Calculated properties

We ran ωB97M-V/SMD//B3LYP-D4 with no outer waters on aqueous [Ir(C3H4N2)(OH)(H2O)4]²⁺ (octahedral, singlet, ligand bound by 1 ring N, protonated at ring N; ligand, in any protonation state: imidazole) and found that its Wiberg bond order between iridium and the coordinated ring nitrogen is 0.54, its Ir–OH Wiberg bond index is 0.58, its smallest Ir–O(water) Wiberg bond index (WBI) is 0.28 and its largest Ir–water Wiberg bond order is 0.38.
When the band of the Si-O stretch of OH bonded to Si (mixed with the bend of OH bonded to Si; motion of the slab's own bonds; 10 modes per cell) at the reacting site before the step O-H* + MoOCl4 → O-MoOCl3* + HCl on SiO2(101) (α-cristobalite, 4.9 single silanols/nm²) (cell covering 1.6 square nanometres) is calculated with r²SCAN+rVV10, the mean bond distance of the stretching bonds is 1.630 Å, the Cartesian spring constant between the bonded atoms along the internuclear axis is 26.3 eV/Å² and the contribution of the assigned motion to the band is 56 %.
We ran transition-state theory on r²SCAN+rVV10 on a single Ti adatom on bare InP(110) (remark: this method missed its lab check on barriers; the adatom is metastable, as it's lower once it enters or rearranges the surface; it lies within the top layers, so is no ordinary adatom; assumes that the spin changes freely along the path) and found that its site-to-site jump frequency per path along the easiest direction at 25 °C is 0.012 s⁻¹, its site-to-site jump frequency per path along the easiest direction at 100 °C is 12 s⁻¹, its site-to-site jump frequency per path along the easiest direction at 250 °C is 31000 s⁻¹ and its site-to-site jump frequency per path along the easiest direction at 400 °C is 2.5e+06 s⁻¹.
We ran PBEsol on r²SCAN geometries on Zn diffusion via vacancies in tungsten carbide in P-6m2 (substituting for C, as a complex with a vacant C site) (remark: not checked against measurements) and found that its vacancy–solute binding energy, positive for attraction is 0.46 eV.
We ran rev-vdW-DF2//r²SCAN+rVV10 on the ligand transfer F* + HCl → Cl* + HF, which hands Cl to a top Al atom (originally bonded to 2 O and 2 F) on fluorinated α-Al2O3(0001), with 10.2 F per nm² (1.37 nm² cell) (remark: not checked against measurements; the starting site has a lower form) and found that its energy of the deepest minimum found relative to the separated reactants is -0.50 eV and its ΔE_rxn from the most strongly bound state found to the separated products is 0.70 eV.
When transfer of an H atom from adsorbed Mo((CH3)3CN)2(N(CH3)2)2 to the Mo(321) surface, giving Mo((CH3)3CN)2(CH3NCH2)(N(CH3)2)* + H*, with 7.8 O atoms per nm² already adsorbed (1.67 nm² of surface per periodic cell) is calculated with harmonic transition-state theory on optB88-vdW//rev-vdW-DF2 (remark: the same calculation in rev-vdW-DF2 missed its lab check on clean surfaces' barriers; the layer rearranges into a higher form than its reference, and a lower one may exist; it may split as it lands; may be too fast, as any rise to the separated fragments isn't counted), the log₁₀ of the forward rate constant k_f (s⁻¹) at 200 °C is 4.7, the log₁₀ of the forward rate constant k_f (s⁻¹) at 300 °C is 6.2 and the log₁₀ of the forward rate constant k_f (s⁻¹) at 400 °C is 7.3.
We ran PW6B95-D3(BJ) on a saddle from the learned potential OrbMol-v2 on the gas-phase formation of Ta(CH3)4Br and Al(CH3)2Br from Ta(CH3)3Br2 and Al(CH3)3 via ligand exchange (remark: not checked against measurements; DFT didn't confirm this saddle) and found that its electronic energy change from the separated reactants to the transition structure on the singlet potential energy surface is -43.3 kJ/mol.
We ran RPBE on Ta at the Σ5 (310)[001] symmetric tilt grain boundary in bcc W (boundary loaded with 1.26 solute atoms per nm²) (remark: the same calculation in r2SCAN missed its lab check) and found that its min. E_seg, E(most stable segregation site) − E(most stable site in bulk W) is -0.12 eV.
We ran r²SCAN+rVV10 on Ruddlesden-Popper Sr5Ti4O13 with 1 La for Sr and 1 Na for Sr in 2 formula units (lowest arrangement found, stress-free, space group P1, the ideal Ruddlesden-Popper cell's axes a ≤ b) (remark: not checked against measurements; functionals disagree on whether it's polar; the cell is polar, so this may be a frozen ferroelectric's response; includes local shifts around the defects) and found that its ionic dipole moment per unit volume from formal charges is 6.2 μC cm⁻².
We ran PBEsol ΔSCF on r²SCAN+rVV10 geometries on a surface F atom (bonded to Si of the adsorbate; level with the adsorbate-free surface's top heavy atom) beside reacted SiH3(NiPr2) (split into C6H16FNSi (with F from the slab, with no bond to the surface) and H (on Si)) on Si(100)-(2×1):F with F–Si–Si–F dimers (adsorbed at an areal density of 0.85/nm²) (remark: its lab check passed, but had no case like this; other products may be lower) and found that its E_B(F 1s) (adsorbate-free surface E_vac = 0, calibrated to one experimental line) is 691.30 eV.
We ran r²SCAN+rVV10 on polar orthorhombic (Pca21) Hf0.5Zr0.5O2 with Sr on 6.25% of the cation sites and W on 6.25% of the cation sites (fully relaxed, single Hf14Zr14Sr2W2O64 SQS) and found that its average AIM (Bader) charge of Sr is 1.59 e, its average AIM (Bader) charge of Hf is 2.73 e, its average AIM (Bader) charge of Zr is 2.69 e, its average AIM (Bader) charge of W is 3.13 e and its average AIM (Bader) charge of O is -1.33 e.
We ran r²SCAN with HSE06 band edges on substitutional Br on the O site (Br_{O}) in ferroelectric lithium niobate (remark: this method missed its lab check on levels) and found that its zero-phonon transition energy for electron capture by the q = +2 defect is 3.83 eV, its structural relaxation energy after a defect of charge +2 captures an electron is 1.20 eV, its average phonon energy ⟨ħω⟩ for electron trapping at a defect of charge +2 is 54 meV, its lower bound on the HR factor for electron capture at charge +2 is 22.1, its classical barrier for nonradiative electron capture in the +2 charge state is 1.45 eV and its emission bandwidth at 300 K for electron capture by a center of charge +2 is 0.68 eV.
We ran r²SCAN with half a core hole on a hydroxyl's O at interstitial H (charge +1) in amorphous In-Ga-Zn-O (In:Ga:Zn = 1:3:2) (remark: such values missed their lab check; a learned potential made the glass; some sites include a lasting rearrangement of the glass) and found that its O K-edge XAS centroid shift std. dev. (1σ, 35 sites) is 0.27 eV, its O K-edge XAS centroid shift versus the same atom in the defect-free cell, averaged over 3 sites with 2 Ga neighbours is 1.19 eV, its change in centroid energy of an atom's O K-edge absorption on introducing the defect, averaged over the 5 sites with a first coordination shell of 1 Ga and 1 Zn is 1.29 eV, its change in centroid energy of an atom's O K-edge absorption on introducing the defect, averaged over the 3 sites with a first coordination shell of 1 Ga and 2 Zn is 1.43 eV, its change in centroid energy of an atom's O K-edge absorption on introducing the defect, averaged over the 6 sites with a first coordination shell of 1 In and 1 Ga is 1.43 eV and its site-matched ΔE_c of the O K edge relative to the pristine host, averaged over 4 sites bonded to 1 In, 1 Ga and 1 Zn is 1.12 eV.
We ran r²SCAN on HSE06 geometries on the Hf–vacancy complex (Hf_{Al}–V_{N}) in aluminum nitride (charge +1, spin 1/2, about Cs symmetry, nucleus: N with 4 Al at 1.86 to 1.91 Å, 4.23 Å from the atom with the most spin, mean of 2 alike) (remark: in a test radical the isotropic part was over 25% off the all-electron value) and found that its isotropic part of the nitrogen-14 hyperfine tensor is 2.40 MHz and its ¹⁴N dipolar HFCC A_dip (A∥ = A_iso + 2A_dip) is 0.50 MHz.
When tetragonal (P42/nmc) ZrO2 with Sr on 3.12% of the cation sites, compensating vacancies on 1.56% of the O sites and uncompensated vacancies on 3.12% of the O sites (stress-free, one quasi-random Zr31SrO61 cell) is calculated with r²SCAN+rVV10, the effective coordination number of strontium is 6.9, the mean bond length at Sr sites is 2.448 Å, the effective coordination number of zirconium is 6.4, the mean bond length at Zr sites is 2.152 Å, the effective coordination number of oxygen is 3.3 and the mean bond length at O sites is 2.155 Å.
We ran LAK on r²SCAN geometries on an O atom (bonded to 1 In and 2 Ga; 3.50 Å from the defect) at an O vacancy (charge +2; the missing O was bonded to 1 Ga and 2 Zn; nearest metals Ga at 2.2 Å, Zn at 2.4 Å, Zn at 2.6 Å, Ga at 3.2 Å and Ga at 3.5 Å) in amorphous In-Ga-Zn-O (In:Ga:Zn = 1:4:1) (remark: such values missed their lab check; a learned potential made the glass; includes a lasting rearrangement of the glass) and found that its oxygen-17 quadrupolar coupling C_Q is 4.77 MHz.